DFT results

a-InGaZnO4 cooled at a rate of 3 × 10¹² K/s, In atom (neighbours O at 2.03, 2.10, 2.12 and 2.12 Å; nearest metal Zn at 3.00 Å; 2.5 Å from the defect) at an O vacancy with one H 4.1 Å away (charge 0; as H on metal; the missing O was bonded to 1 In, 1 Ga and 1 Zn; the metals nearest to the vacant site are In at 2.2 Å, Zn at 2.3 Å, In at 2.5 Å, Zn at 2.5 Å and Zn at 3.2 Å) / LAK on r2SCAN geometries (remark: a learned potential made the glass; the structure isn't a minimum in HSE06; it may ionize in a larger cell; this form is never the stable one in HSE06) / net s spin on the atom (in its PAW sphere): 0.020 electrons / net p spin on the atom (in its PAW sphere): 0.005 electrons / net d spin on the atom (in its PAW sphere): 0.002 electrons
prereaction complex for gas-phase formation of Hf(OH)2F2 and HF from Hf(OH)F3 and H2O by protonolysis, spin singlet / ωB97M-V//ωB97X-D3(BJ) (remark: not checked against measurements) / enthalpy at 298 K relative to the separated reactants: -68.7 kJ/mol
Mo(N(CH3)2)4 adsorbed on Mo(321) at a precoverage of 5.4 Si per nm², slab cell with a surface area of 1.67 nm² / RPBE//rev-vdW-DF2 (remark: the same calculation in rev-vdW-DF2 missed its lab check on clean surfaces) / adsorption energy (negative if bound): 0.28 eV
amorphous In-Ga-Zn oxide (In:Ga:Zn = 1:1:4), Ga atom (bonded to 4 O at 1.81 to 1.85 Å), defect-free, quenched sample 6 / LAK on r2SCAN geometries (remark: such values missed their lab check; a learned potential made the glass) / quadrupole coupling C_Q of ⁷¹Ga: 14.8 MHz
amorphous oxide with a metal composition of In:Ga:Zn = 3:2:1, O atom (bonded to 2 In and 1 Ga; 2.77 Å from the defect) at interstitial H (charge -1; as a hydroxyl; nearest metals Ga at 2.3 Å, Ga at 2.6 Å, Zn at 2.6 Å, Ga at 2.7 Å and In at 2.9 Å) / HSE06 on r2SCAN geometries (remark: such values missed their lab check; a learned potential made the glass; it may ionize in a larger cell; metals trap two of the electrons, and in HSE06 such forms are almost never as stable as charge +1) / quadrupole coupling C_Q of ¹⁷O: 5.06 MHz
amorphous Y2Si2O7, one Ar atom, at one cell's bottleneck, in a ring of 3 Y, 3 Si and 6 O atoms, centred 1.81 Å from the nearest atom of the undisturbed glass, closest contact Ar to O 2.54 Å / r2SCAN on r2SCAN+rVV10 geometries (remark: not checked against measurements; a learned potential made the glass; bonds of the glass change) / barrier to permeation (highest point of the easiest path through the glass, relative to the free gas): 4.32 eV / barrier to diffusion (highest point of the easiest path through the glass, relative to the lowest site): 3.74 eV
Ag adatom on Au(111) / transition-state theory on PBEsol with r2SCAN+rVV10's prefactor (remark: the same calculation in r2SCAN+rVV10 missed its lab check on barriers; only a scale, as the barrier is under 3 kT) / rate per path of hopping in the easiest direction (250 °C): 1.7e+11 s⁻¹ / rate per path of hopping in the easiest direction (400 °C): 2.8e+11 s⁻¹
bare anatase TiO2(101), Si atom (bonded to 2 H and 2 I) of intact adsorbed SiH2I2, coverage 0.86 per nm² / HSE06 ΔSCF on r2SCAN+rVV10 geometries (remark: not checked against measurements; at best metastable, as a reacted form is lower) / core-level Si 2p3/2 binding-energy shift (relative to Si bonded to 2 H and 2 I in gaseous SiH2I2): -0.45 eV
amorphous GaZnO_x (Ga/Zn = 1/2), O atom (bonded to 4 Zn; 3.67 Å from the defect) at an O vacancy (charge 0; the missing O was bonded to 4 Zn; nearest metals Zn at 1.4 Å, Zn at 1.4 Å, Zn at 1.7 Å, Zn at 3.1 Å and Zn at 3.4 Å) / LAK on r2SCAN geometries (remark: such values missed their lab check; a learned potential made the glass) / quadrupole coupling C_Q of ¹⁷O: 2.27 MHz
sapphire (alumina), silicon substituting for aluminum, spin-polarized, total moment 0 μB at charge state -1 and 1 μB at charge state -2 / DD-r2SCAN (remark: it has rearranged away from the named sites; such values missed their lab check) / vertical photoionization energy (electron release from charge -2): 3.82 eV / vertical emission energy if radiative (hole capture at charge -2): 6.33 eV
a bilayer of GaSe-type Ga2SeTe (Te-Ga-Ga-Se from the bottom) on GaSe-type Ga2SeTe (Se-Ga-Ga-Te from the bottom) midway between AbbA BccB and AbbA CaaC stacking, sites lettered from the bottom, anions in capitals / DFT (LDA) (remark: not checked against measurements) / energy relative to AbbA BccB stacking: 19.19 meV per unit cell / interlayer spacing between the facing atomic planes: 3.508 Å
amorphous La2Hf2O7, reaction La-O + H2O → La-OH + H-O of one molecule with one La-O bond, at one 2.5 Å bond picked for a low product, with the attacked La bonded to 7 O, and the leaving O to 2 Hf and 1 La at angles of 105° and 108° to the bond / r2SCAN+rVV10 (remark: this method missed its lab check on reaction energies; a learned potential made the glass; other bonds change too; the search is unsure in glasses with a metal; the attacked bond doesn't fully break; the energy may include a settling of the glass) / free energy of reaction (each gas at 1 bar, 25 °C): -1.27 eV / free energy of reaction (each gas at 1 bar, 400 °C): -0.61 eV / free energy of reaction (each gas at 1 bar, 900 °C): 0.23 eV
m-hafnium oxide, lutetium substituting for hafnium adjacent to yttrium substituting for hafnium, lowest-energy configuration for each charge state / DFT-r2SCAN (remark: not checked against measurements) / relaxation volume (charge 0): 12.2 Å³ / slope of the formation energy with tensile biaxial strain in the (001) plane (charge 0): -263 meV/% / slope of the formation energy with tensile strain under uniaxial stress along [100] (charge 0): -122 meV/%
Mo2N (dimolybdenum nitride) in I41/amd, platinum interstitial defect / DFT-r2SCAN (remark: not checked against measurements; the host's order may not be its lowest; the perfect host can distort, which makes this less sure; the ideal crystal is unstable in this method; a lower, disordered structure isn't counted) / solution energy (against bulk Pt): 4.21 eV
SiH2Cl2* → SiH2Cl* + Cl* step on Si-terminated NbSi2(10-12) at a CH3 precoverage of 7.8 nm⁻², slab cell with a surface area of 1.53 nm² / optB88-vdW//rev-vdW-DF2 (remark: the same calculation in rev-vdW-DF2 missed its lab check on clean surfaces' barriers; the surface itself rearranges; it may split as it lands; the layer rearranges into a higher form than its reference, and a lower one may exist; may include a further rebuilding of the surface) / activation barrier from the adsorbed reactant: 1.17 eV
amorphous Ga2O3, O atom (bonded to 3 Ga; 2.83 Å from the defect) at an O vacancy holding two H (charge +2; as one H on metal and a hydroxyl; the missing O was bonded to 3 Ga; nearest metals Ga at 1.7 Å, Ga at 2.1 Å, Ga at 2.9 Å, Ga at 3.3 Å and Ga at 3.4 Å) / LAK on r2SCAN geometries (remark: such values missed their lab check; a learned potential made the glass) / quadrupole coupling C_Q of ¹⁷O: 5.42 MHz
the reaction CH3CH(CH3)OH* → CH3CH(CH3)O* + H* on Ru(0001) precovered with 9.8 O per nm², 1.02 nm² cell / optB88-vdW//rev-vdW-DF2 (remark: the same calculation in rev-vdW-DF2 missed its lab check on clean surfaces' barriers; any barrier to entering the layer is left out) / energy of the transition state relative to the gas-phase reactant: 0.02 eV
hydroxylated α-cristobalite SiO2(101) (single silanols, 4.9 OH/nm²), C atom (in a molecule with no bond to the surface; bonded to H and 2 C; one of 3 alike) of intact adsorbed pyridine, θ = 0.61 nm⁻² / PBEsol ΔSCF on r2SCAN+rVV10 geometries (remark: not checked against measurements) / core-level C 1s binding-energy shift (relative to C bonded to H and 2 C in gaseous pyridine, a mean over 3 such atoms): -0.05 eV
TaC in Fm-3m, free-standing 0.22 nm thick (100) film, 1 atomic layer, 300 K, current along [001] / RPBE on rescaled r2SCAN geometries (remark: not checked against measurements) / ballistic conductance per width: 1.77 G₀/nm / ballistic conductance per cross-sectional area: 0.609 ×10¹⁵ S/m² / ratio to the bulk's ballistic conductance per area: 0.656 / ratio to the bulk's conductivity (at the same constant relaxation time): 0.307 / share of the ballistic conductance in the majority spin channel: 92 %
Co(iPr-dad)2 adsorbed on Si-terminated CoSi2(111) precovered with 5.4 Cl per nm², 1.49 nm² cell, iPr-dad: 1,4-diisopropyl-1,4-diazabutadiene / rev-vdW-DF2 (remark: this method missed its lab check on clean surfaces) / adsorption energy (negative if bound): -2.07 eV / change in adsorption energy from the clean surface (positive if weaker): -0.57 eV
La2O3 in P-3m1, A-type structure, in tension along [2-1-10], other stresses relaxed / DFT-r2SCAN (remark: past the first instability in r2SCAN) / transverse strain (along [01-10], at 7.5% tensile strain): -3.6 % / transverse strain (along [01-10], at 10% tensile strain): -4.4 % / transverse strain (along [01-10], at 12.5% tensile strain): -5.1 % / transverse strain (along [01-10], at 15% tensile strain): -5.6 % / transverse strain (along [01-10], at 17.5% tensile strain): -6.1 % / transverse strain (along [01-10], at 20% tensile strain): -6.5 %
adsorbate-free Ta(110), reaction SiCl4 → SiCl3* + Cl* (dissociative adsorption), in-plane supercell area 1.23 nm² / rev-vdW-DF2//r2SCAN+rVV10 (remark: r2SCAN+rVV10 missed its lab check on barriers; other bonds change too) / reverse barrier: 6.21 eV
amorphous Si3N4 with 4.3 NH2 and 4.3 NH per nm², etch step (*N)3Si(NH2) + HF(g) + HF(g) → (*N)3SiF + HF(g) + NH3(g) (HF replacing NH2, with a second HF as the proton's relay), initial d(Si–N) = 1.73, 1.73, 1.79, 1.79 Å at one Si site, 1.16 nm² supercell / HSE06-D3(BJ)//r2SCAN+rVV10 (remark: r2SCAN+rVV10 missed its lab check on barriers; a higher saddle may lie on the way; its edge-sharing tetrahedra may be unusually reactive; one patch of a glass that a learned potential made; one site of one small amorphous model; the saddle covers only a later part of the step; the saddle covers only part of the step; the surface is metastable, as it has a lower form) / reverse barrier (from the adsorbed products): 0.97 eV
a shorted capacitor of wurtzite Al0.67Sc0.33N (0001) on Pt(111) and under Ti(0001), 8 cation planes thick, ordered alloy with zigzag chains of the rarer cation, fcc Pt and hcp Ti strained to fit the film, single domain, polarized toward the top interface, planes counted from the interface that the polarization points away from / r2SCAN+rVV10 (remark: not checked against measurements; an electrode reconstructed; an interface reacted) / out-of-plane polar cation-anion offset in cation plane 7: 0.54 Å / out-of-plane polar cation-anion offset in cation plane 8: -2.29 Å
bulk solid LaCl3 in P63/m, etch reaction LaCl3(s) + 2 Hacnac(g) → LaCl(acnac)2(g) + 2 HCl(g) (acnac = 4-iminopent-2-en-2-olate) / ωB97M-V//r2SCAN+rVV10 (remark: only r2SCAN+rVV10 has a lab check's verdict) / overall reaction energy per atom removed: 3.53 eV
Hf substituting for one Si atom in the outermost layer of the Si/Ti-terminated C54-TiSi2(131) surface, crystal axes a, b, c in order of increasing length / r2SCAN+rVV10 on rescaled rev-vdW-DF2 geometries (remark: the same calculation in rev-vdW-DF2 missed its lab check on pure metals) / substitution energy (Hf taken from solid Hf, Si returned to solid Si): 1.25 eV / segregation energy (from the like site 4.6 Å deep, negative if this site is favored): -0.01 eV
Ga on Hf's site near the interface of amorphous HfO2 on amorphous InGaZnO4, 0.6 Å into the amorphous HfO2 from interface 2, at a site bonded to 8 O / TASK (remark: one site in one model; a metastable level in HSE06; the glass itself may hold the carrier; involves a charge at which the stack's own anions bond to each other; the same calculation in HSE06 missed its lab check) / transition level above valence band of amorphous InGaZnO4 (+1/0): 0.57 eV
zircon-type hafnium silicate, boron substituting for silicon adjacent to fluorine substituting for oxygen, charge -1, spin 1/2, about Cs symmetry, nucleus: Hf with 7 O at 2.09 to 2.32 Å and 1 F at 2.18 Å, 3.39 Å from the atom with the most spin / DD-PBE0 on HSE06 geometries (remark: this charge is never the stable one) / net spin on the atom (in its Voronoi cell): 0.021 electrons
BCl3 adsorbed on Rh(100) / r2SCAN+rVV10//rev-vdW-DF2 (remark: the same calculation in rev-vdW-DF2 missed its lab check on binding energies) / harmonic free energy of adsorption at 10 Pa (200 °C): -0.79 eV / harmonic free energy of adsorption at 10 Pa (300 °C): -0.54 eV / harmonic free energy of adsorption at 10 Pa (400 °C): -0.30 eV
amorphous In-Ga-Zn oxide (In:Ga:Zn = 10:1:1), O atom (bonded to 2 In and 1 Zn; 2.78 Å from the defect) at an O vacancy (charge 0; the missing O was bonded to 2 Ga and 1 Zn; nearest metals Ga at 1.5 Å, Ga at 1.7 Å, Zn at 2.1 Å, Ga at 3.2 Å and In at 3.5 Å) / DFT-r2SCAN (remark: such values missed their lab check; a learned potential made the glass; it may ionize in a larger cell) / quadrupole coupling C_Q of ¹⁷O: 3.26 MHz / field-gradient asymmetry η: 0.44
third transition state in the aqueous cleavage of the Si-Si bond of SiH-Si at a corner of a ten-atom cage cut from silicon and capped with H, as on a (111) face (a cluster model of silicon) by OH⁻, 3 further explicit waters, etchant at 1 mol/L, associative path; at this point: H transfer / B3LYP-D4/C-PCM / Si-Si distance (bond to the leaving group): 4.121 Å / magnitude of the imaginary frequency: 972 cm-1
HfZrO4 (HZO) in Pc, nitrogen substituting for oxygen adjacent to nitrogen substituting for oxygen, polar orthorhombic phase, Hf–Zr alternating (001) planes, charge +3, O sites of coordination 3 and 4, C1-symmetric / HSE06 at r2SCAN's lattice / bond length N-N (at the defect): 1.161 Å